{"formula": "amorphous InGaZnO4", "case": "O atom (bonded to 3 In and 1 Ga at 2.04 to 2.38 Å), defect-free, quenched sample 5", "xc": "HSE06 on r²SCAN geometries", "remark": "such values missed their lab check; a learned potential made the glass", "oxygen-17 quadrupolar coupling C_Q [MHz]": -1.23}